First-principles data

## RhPSe (P2_13)
HSE06 hybrid DFT results
formation energy: -0.87 eV per atom

## platinum silicide Pt3Si (Pm-3m)
HSE06 hybrid DFT results
formation energy: -0.45 eV per atom
measured: Pt3Si (phase not stated): formation enthalpy -210.9 kJ/mol, or -0.5464 eV/atom

## TaSiC2 (Pmn2_1)
DFT-LDA results
remark: doubtful: it includes the strain energy of another functional's geometry
formation energy: 0.10 eV per atom

## intermetallic LaTiPd2 (P4/mmm)
BEEF-vdW results
formation energy: -0.55 eV per atom

## intermetallic AgIr2Cu (P4/mmm)
r2SCAN meta-GGA results
formation energy: 0.43 eV per atom

## PdSnS4 (C2/m)
r2SCAN+D3(BJ) results
formation energy: -0.47 eV per atom

## RuFeO3 (Amm2)
mBEEF results
remark: not the ground state; doubtful
formation energy: -1.18 eV per atom

## Hf3S2Se3Te (Cm)
r2SCAN+D3(BJ) results
formation energy: -1.36 eV per atom

## intermetallic Mg7In (P-6m2)
PET-MAD-S 1.6 (machine-learned potential) results
formation energy: -0.05 eV per atom

## intermetallic LaAgMgGa4 (P4/mmm)
SOGGA results
formation energy: -0.29 eV per atom

## gold indium selenide AuInSe2 (R3m)
LAK results
formation energy: -0.22 eV per atom

## magnesium yttrium oxide MgY3O (Pm-3m)
DFT-LDA results
formation energy: -1.41 eV per atom

## Hf3NbCN3 (Pm-3m)
DFT (PBEsol) results
formation energy: -1.51 eV per atom

## cesium scandium telluride CsScTe2 (P6_3/mmc)
HSE06 hybrid DFT results
formation energy: -1.44 eV per atom

## La2Pd4PtAu3Ag2 (Pm)
r2SCAN meta-GGA results
formation energy: -0.66 eV per atom

## SnGe3Si6 (R3m)
AM05 results
remark: doubtful: it includes the strain energy of another functional's geometry
formation energy: 0.07 eV per atom